First-principles data

compound & space group & method & result & measured \\
\hline
monoclinic double perovskite Sr2ScNbO6 & - & r2SCAN & crystal density 5.19 g/cm^3; decomposition energy (negative if stable) -64 meV/atom; E_coh 6.53 eV/atom & - \\
NaCa3MgFeSi4O14 & P1 & r2SCAN+U & crystal density 3.02 g/cm^3; decomposition energy (negative if stable) 31 meV/atom & - \\
V2Ru3Si & P-3m1 & r2SCAN & crystal density 9.24 g/cm^3; decomposition energy (negative if stable) 14 meV/atom; E_coh 6.01 eV/atom; total DOS at the Fermi energy 0.70 per eV per atom & - \\
Ca8N5 & C2/m & r2SCAN & crystal density 2.42 g/cm^3; decomposition energy (negative if stable) 62 meV/atom; E_coh 4.00 eV/atom; total DOS at the Fermi energy 0.19 per eV per atom & - \\
ScNiAl2 & Cmcm & PBEsol & crystal density 4.20 g/cm^3; decomposition energy (negative if stable) -47 meV/atom; total DOS at the Fermi energy 0.44 per eV per atom & - \\
Bi2Sn2Te5 & P-3m1 & r2SCAN & crystal density 6.88 g/cm^3; decomposition energy (negative if stable) 2 meV/atom; E_coh 2.76 eV/atom & - \\
Sb3AsTe6 & P21/m & r2SCAN+D4 & crystal density 5.90 g/cm^3; decomposition energy (negative if stable) 43 meV/atom & - \\
CdAs2 & I4122 & r2SCAN+rVV10 & crystal density 5.83 g/cm^3; decomposition energy (negative if stable) -25 meV/atom; E_coh 2.62 eV/atom & density = 5.8 g/cm³ (directly measured) \\
ScHf2NbCo8 & R3m & r2SCAN & crystal density 9.96 g/cm^3; decomposition energy (negative if stable) 43 meV/atom; E_coh 5.29 eV/atom; total DOS at the Fermi energy 0.70 per eV per atom & - \\
Ag3Au4 & Immm & r2SCAN & crystal density 15.15 g/cm^3; decomposition energy (negative if stable) 1 meV/atom; E_coh 3.26 eV/atom; total DOS at the Fermi energy 0.25 per eV per atom & - \\
Mn2CoGe3 & Cmmm & r2SCAN & crystal density 7.24 g/cm^3; decomposition energy (negative if stable) 88 meV/atom; E_coh 3.88 eV/atom; total DOS at the Fermi energy 0.37 per eV per atom & - \\
rhombohedral Y2Fe17 & - & r2SCAN & crystal density 7.17 g/cm^3; decomposition energy (negative if stable) 12 meV/atom; E_coh 4.60 eV/atom; total DOS at the Fermi energy 0.49 per eV per atom & Y2Fe17 (Th2Ni17 type, P63/mmc): density = 7.266 g/cm³ (X-ray density) \\
NdTa3O9 & P21/m & r2SCAN+rVV10 & crystal density 8.33 g/cm^3; decomposition energy (negative if stable) -3 meV/atom & - \\
Ti2TaMo2 & R-3m & r2SCAN & crystal density 9.48 g/cm^3; decomposition energy (negative if stable) -5 meV/atom; E_coh 5.85 eV/atom; total DOS at the Fermi energy 1.10 per eV per atom & - \\
Cu2AlBS4 & I-4 & r2SCAN & crystal density 3.77 g/cm^3; decomposition energy (negative if stable) 12 meV/atom; E_coh 4.36 eV/atom & - \\
Nb3Mo & Pm-3m & r2SCAN & crystal density 8.66 g/cm^3; decomposition energy (negative if stable) 472 meV/atom; E_coh 5.83 eV/atom; total DOS at the Fermi energy 1.51 per eV per atom & - \\
BaIn2Bi & Cmcm & r2SCAN+rVV10 & crystal density 7.06 g/cm^3; decomposition energy (negative if stable) 50 meV/atom; E_coh 3.10 eV/atom; total DOS at the Fermi energy 0.39 per eV per atom & - \\
SmCrO4 & I41/amd & r2SCAN & crystal density 5.32 g/cm^3; decomposition energy (negative if stable) -18 meV/atom; total DOS at the Fermi energy 0.22 per eV per atom & - \\
In4SbS8 & F-43m & r2SCAN & crystal density 4.37 g/cm^3; decomposition energy (negative if stable) 115 meV/atom; E_coh 3.29 eV/atom; total DOS at the Fermi energy 0.13 per eV per atom & - \\
Ca5Ir6O18 & Im-3 & r2SCAN & crystal density 7.22 g/cm^3; decomposition energy (negative if stable) 229 meV/atom; E_coh 5.15 eV/atom; total DOS at the Fermi energy 0.07 per eV per atom & - \\
CuV2(PO4)3 & R-3c & r2SCAN+U & crystal density 3.46 g/cm^3; decomposition energy (negative if stable) 24 meV/atom & - \\
Ge3TeSe2 & P3m1 & r2SCAN+rVV10 & crystal density 5.74 g/cm^3; decomposition energy (negative if stable) 56 meV/atom; E_coh 3.47 eV/atom & - \\
CuAu2SbTe4 & I-42m & r2SCAN+rVV10 & crystal density 7.50 g/cm^3; decomposition energy (negative if stable) 118 meV/atom; E_coh 3.05 eV/atom; total DOS at the Fermi energy 0.37 per eV per atom & - \\
LaGe & Cmcm & r2SCAN & crystal density 6.52 g/cm^3; decomposition energy (negative if stable) -12 meV/atom; E_coh 4.85 eV/atom; total DOS at the Fermi energy 0.63 per eV per atom & - \\
Mg(ClO4)2 & P21/c & r2SCAN+rVV10 & crystal density 2.70 g/cm^3; decomposition energy (negative if stable) 66 meV/atom; E_coh 3.07 eV/atom & density = 2.6 g/cm³ (298 K) \\
Pr3HfSb5 & P63/mcm & r2SCAN & crystal density 7.96 g/cm^3; decomposition energy (negative if stable) 26 meV/atom; total DOS at the Fermi energy 0.36 per eV per atom & - \\
Mg6NiRh5 & Immm & r2SCAN & crystal density 6.82 g/cm^3; decomposition energy (negative if stable) 6 meV/atom; E_coh 3.93 eV/atom; total DOS at the Fermi energy 0.44 per eV per atom & - \\
MgSn2As2 & Cmc21 & r2SCAN+rVV10 & crystal density 5.18 g/cm^3; decomposition energy (negative if stable) 84 meV/atom; E_coh 3.21 eV/atom & - \\
Sc5As2 & C2/c & r2SCAN & crystal density 4.15 g/cm^3; decomposition energy (negative if stable) 37 meV/atom; E_coh 4.60 eV/atom; total DOS at the Fermi energy 0.80 per eV per atom & - \\
orthorhombic SiS2 & Ibam & r2SCAN+rVV10 & crystal density 2.10 g/cm^3; decomposition energy (negative if stable) 7 meV/atom; E_coh 4.40 eV/atom & density = 2020 kg/m³, or 2.02 g/cm³ (298 K), cohesive energy = 4.21 eV per atom (heats of formation) \\
SbTeSe3 & P21/m & r2SCAN+rVV10 & crystal density 5.42 g/cm^3; decomposition energy (negative if stable) 109 meV/atom; E_coh 2.72 eV/atom; total DOS at the Fermi energy 0.39 per eV per atom & - \\
ZrGeTe4 & Cmc21 & vdW-DF-cx & crystal density 6.51 g/cm^3; decomposition energy (negative if stable) -4 meV/atom & - \\